| crystal | symmetry | method | remark | min. optical phonon freq. at Γ (imag. as negative) [cm⁻¹] |
|---|---|---|---|---|
| Ti₂NiH₂ | I4/mmm | HSE06 | doubtful: it relaxed to a cell whose proportions differ from the given one's by over 8% | 77.02 |